Computed values

[PBEsol+D3] CuAsN2 (No. 122): mean atomic volume = 11.1 A^3/atom
[r²SCAN] Mg3Y4Co2 (No. 10): mean atomic volume = 23.9 A^3/atom
[PET-MAD-S 1.6 (machine-learned potential)] Sr2PtHg (No. 160): mean atomic volume = 36.4 A^3/atom
[MACE-MPA-0 (machine-learned potential)] Ga4NAs2Sb (R3m): mean atomic volume = 22.0 A^3/atom
[GGA-PBEsol] Ga4As3N (Pm-3m): mean atomic volume = 16.7 A^3/atom
[rigid-ion Morse (force field)] Sr2MnO3 (C2/c), -1% biaxial strain in the (001) plane (remark: not the ground state): mean atomic volume = 15.9 A^3/atom
[PET-OMat-S (machine-learned potential)] orthorhombic MnAl6: mean atomic volume = 15.3 A^3/atom
[GGA-PBEsol] In3AlSb3P (P3m1): mean atomic volume = 30.8 A^3/atom
[GGA-PBEsol] Ba5Sb2OSe (No. 123): mean atomic volume = 35.8 A^3/atom
[r²SCAN] Sc6IrCo5 (No. 65), +4.5% uniaxial strain along [001] (remark: doubtful): mean atomic volume = 16.1 A^3/atom
[SCAN] InGaNSb (No. 156): mean atomic volume = 21.5 A^3/atom
[HSEsol] NbCoCu4 (F-43m), -3% biaxial strain in the (001) plane: mean atomic volume = 11.6 A^3/atom
[SevenNet-l3i5 (machine-learned potential)] SrMgYTaO6 (No. 216): mean atomic volume = 12.6 A^3/atom
[PET-OMat-S (machine-learned potential)] ordered ZnS0.25Se0.75 (No. 38), -1.5% uniaxial strain along [010]: mean atomic volume = 22.6 A^3/atom
[r²SCAN] NiRu2Ge2 (No. 127), at 5 GPa: mean atomic volume = 13.5 A^3/atom
[r2SCAN+D3(BJ)] NbS3-I (P-1): mean atomic volume = 19.0 A^3/atom